DFT results

the study of adsorption in HSE06 (starting from r²SCAN's structures) gives the (110) face of Zr<sub>3</sub>Ge [P4<sub>2</sub>/n, no. 86] a DFT-HSE06 adsorption energy of atomic oxygen of -2.497 eV.
the study of adsorption in HSE06 (starting from r²SCAN's structures) predicts that the (100) surface of rock-salt VC [Fm-3m] (slab: large) has a DFT-HSE06 adsorption energy of atomic oxygen of 0.715 eV.
the study of adsorption in HSE06 (starting from r²SCAN's structures) gives the (113) face of Ba<sub>2</sub>SrB<sub>18</sub> [P4/mmm, no. 123] a DFT-HSE06 adsorption energy of atomic oxygen of -1.59 eV, a DFT-HSE06 adsorption energy of atomic sulfur of -1.75 eV and a HSE06 adsorption energy of O relative to that of S of 0.16 eV.
the study of adsorption in HSE06 (starting from r²SCAN's structures) predicts that the (201) face of Nb<sub>2</sub>CuSi<sub>2</sub> [P4/mbm, no. 127] has a DFT-HSE06 adsorption energy of atomic oxygen of -0.973 eV.
the study of adsorption in HSE06 (starting from r²SCAN's structures) predicts that the (101) face of CaIrSn [Pnma, no. 62] has a DFT-HSE06 adsorption energy of atomic oxygen of -0.35 eV, a DFT-HSE06 adsorption energy of atomic carbon of 1.56 eV and a HSE06 adsorption energy of C relative to that of O of 1.915 eV.
the study of adsorption in HSE06 (starting from r²SCAN's structures) gives the (100) face of AgAuS [P2<sub>1</sub>/m, no. 11] a DFT-HSE06 adsorption energy of atomic oxygen of 2.79 eV, a DFT-HSE06 adsorption energy of atomic sulfur of 1.12 eV and a HSE06 adsorption energy of O relative to that of S of 1.66 eV.
the study of adsorption in HSE06 (starting from r²SCAN's structures) predicts that the (100) face of Cu<sub>2</sub>SiS<sub>3</sub> [Imm2, no. 44] has a DFT-HSE06 adsorption energy of atomic oxygen of 1.64 eV.
the study of adsorption in HSE06 (starting from r²SCAN's structures) predicts that the (112) face of CuAu-type In<sub>0.5</sub>Ga<sub>0.5</sub>As has a DFT-HSE06 adsorption energy of atomic oxygen of 1.12 eV, a DFT-HSE06 adsorption energy of atomic sulfur of 0.18 eV and a HSE06 adsorption energy of O relative to that of S of 0.94 eV.
the study of adsorption in HSE06 (starting from r²SCAN's structures) predicts that the (0001) surface of Zr5Ge3 [P63/mcm] has a DFT-HSE06 adsorption energy of atomic oxygen of -3.398 eV.
the study of adsorption in HSE06 (starting from r²SCAN's structures) gives the (10-14) face of ScTaN<sub>2</sub> [R-3m, no. 166] a DFT-HSE06 adsorption energy of atomic oxygen of -1.283 eV.
the study of adsorption in HSE06 (starting from r²SCAN's structures) predicts that the (111) face of Sc<sub>2</sub>GeP [Cmcm, no. 63] has a DFT-HSE06 adsorption energy of atomic oxygen of -1.06 eV, a DFT-HSE06 adsorption energy of atomic sulfur of -1.72 eV and a HSE06 adsorption energy of O relative to that of S of 0.66 eV.
the study of adsorption in HSE06 (starting from r²SCAN's structures) predicts that the (001) face of Sc<sub>2</sub>OsPb [P4/mmm, no. 123] has a DFT-HSE06 adsorption energy of atomic oxygen of -2.245 eV.
the study of adsorption in HSE06 (starting from r²SCAN's structures) gives the (110) face of Sm<sub>3</sub>Ni<sub>6</sub>Ga<sub>2</sub> [Im-3m, no. 229] a DFT-HSE06 adsorption energy of atomic oxygen of -2.45 eV, a DFT-HSE06 adsorption energy of atomic nitrogen of -1.57 eV and a HSE06 adsorption energy of N relative to that of O of 0.878 eV.
the study of adsorption in HSE06 (starting from r²SCAN's structures) predicts that the (010) surface of Pr2Al2Ge [Cmcm] has a DFT-HSE06 adsorption energy of atomic oxygen of -1.007 eV.
the study of adsorption in HSE06 (starting from r²SCAN's structures) predicts that the (10-14) face of Ti<sub>2</sub>CN [R-3m, no. 166] has a DFT-HSE06 adsorption energy of atomic oxygen of 0.41 eV.
the study of adsorption in HSE06 (starting from r²SCAN's structures) predicts that the (010) face of Y<sub>2</sub>GeP [Cmcm, no. 63] has a DFT-HSE06 adsorption energy of atomic oxygen of -1.62 eV, a DFT-HSE06 adsorption energy of atomic sulfur of -2.12 eV and a HSE06 adsorption energy of O relative to that of S of 0.51 eV.